Computed values

We ran LDA on the point defect P_{S} in galena (PbS) (1-in-16 replacement) (remark: doubtful: it includes the strain energy of another functional's geometry) and found that its substitution energy is 1.5 eV. When the point defect S_{Te} (next to 6 In) in trigonal In2GaTe3 in P-3m1, #164 (1-in-12 replacement) is calculated with r2SCAN, the substitution energy is 0.0 eV. When the point defect Al_{Zn} (site 3 of 3) in orthorhombic MgZnO2 in Amm2, #38 (1-in-6 replacement) is calculated with PBEsol, the substitution energy is -1.6 eV. We ran SCAN on the point defect Zn_{Al} (next to 8 Al, 2 Nb and 2 Ta) in monoclinic TaNbAl6 in C2/m, #12 (1-in-18 replacement) (remark: doubtful: it includes the strain energy of another functional's geometry) and found that its substitution energy is 0.3 eV. We ran r2SCAN on the point defect Y_{Ba} in hexagonal Ba3Ac in P63/mmc, #194 (1-in-18 replacement) and found that its substitution energy is 0.4 eV. When the point defect Sb_{Si} (site 2 of 2) in rhombohedral SnSiGe2 in R3m, #160 (1-in-8 replacement) is calculated with PET-MAD-S 1.6 (machine-learned potential), the substitution energy is 0.3 eV. We ran PBE on the point defect Tl_{K} in cubic Rb2KGaF6 (1-in-4 replacement) and found that its substitution energy is 2.4 eV. We ran PBE+D3(BJ) on P substituting for Se in Mg4SSeTe2 in Pm (1 in 4) (remark: doubtful: it includes the strain energy of another functional's geometry) and found that its substitution energy is 2.7 eV. When the point defect Ga_{Sn} in tetragonal SnSiO4 in P-421m, #113 (1-in-4 replacement) is calculated with PBEsol, the substitution energy is 0.6 eV. When Sn substituting for Ti in pyrochlore La2Ti2O7 in Fd-3m (1 in 8) is calculated with r2SCAN, the substitution energy is 4.3 eV. When As substituting for Te (next to 3 Mo) in WMoTe4 in P-6m2 (1 in 16) is calculated with rev-vdW-DF2, the substitution energy is 0.7 eV. We ran r²SCAN+rVV10 on Sb substituting for Se in ZrSeTe in P-6m2 (1 in 8) (remark: doubtful: it includes the strain energy of another functional's geometry) and found that its substitution energy is 1.8 eV.